DFT results

Q: What does HSE06 give for Y on the Si site (Y_Si) in 4H-silicon carbide (No. 186) (on the 2a site with 4 C neighbours at a mean 1.88 Å)?
A: The distance from the Y atom to its nearest neighbour, C (charge +1) is 2.21 Å, the displacement of the Y atom from the lattice site (charge +1) is 0.23 Å, the distance from the Y atom to its nearest neighbour, C (charge 0) is 2.20 Å, the displacement of the Y atom from the lattice site (charge 0) is 0.19 Å, the distance from the Y atom to its nearest neighbour, C (charge -1) is 2.20 Å and the displacement of the Y atom from the lattice site (charge -1) is 0.08 Å.